Calculated properties

When the complex formed by an interstitial fluorine atom and an indium-on-gallium substitution (Fᵢ–In_Ga) in hexagonal gallium(III) nitride (charge 0, spin 1/2, about C1 symmetry, nucleus: In with 4 N at 2.12 to 2.14 Å, part of the defect, 3.44 Å from the atom with the most spin) is calculated with DFT-HSE06 (remark: this charge is never the stable one; the isotropic part lacks core polarization), the principal ¹¹⁵In hyperfine value (smallest in size) is -0.64 MHz, the principal ¹¹⁵In hyperfine value (middle in size) is -1.66 MHz and the principal ¹¹⁵In hyperfine value (largest in size) is -1.69 MHz.